First-principles data

r2SCAN gives InHCl in I4/mmm an enthalpy of formation of -0.63 eV per atom. r2SCAN+SOC gives Mo<sub>2</sub>TaVC<sub>4</sub> in R-3m an enthalpy of formation of -0.27 eV per atom.